First-principles data

With r²SCAN, we obtain for an ordinary near-interfacial Ge-Ge bond in atomistic model 2 of GeO2 on a Ge(001) substrate (d_int = 0.0 Å (in Ge, from interface #1)) (remark: one site in one model; shallow levels aren't counted) a q for all EF within the Ge band gap of 0.00 e.